Simulation summary

baddeleyite (ZrO2), H–F defect pair (H_i–F_i), charge +1, spin 1/2, about C1 symmetry, nucleus: Zr with 7 O at 2.06 to 2.27 Å, 3.06 Å from the atom with the most spin | DD-PBE0 on HSE06 geometries (remark: the isotropic part is numerically unsure by about 3 MHz; the isotropic part lacks core polarization) | ⁹¹Zr isotropic hyperfine coupling constant: 3.69 MHz
ZrHfO4 in Pc, No. 7, oxygen divacancy (V_O–V_O), polar orthorhombic phase, Hf and Zr in alternate (001) planes, charge +1, spin 1/2, on the O site with 1 Hf and 2 Zr at a mean 2.11 Å and the O site with 2 Hf and 2 Zr at a mean 2.19 Å, about C1 symmetry, nucleus: Zr with 6 O at 2.10 to 2.21 Å, with the most spin | HSE06 (remark: the isotropic part is numerically unsure by about 3 MHz; the isotropic part lacks core polarization) | ⁹¹Zr isotropic hyperfine coupling constant: -111 MHz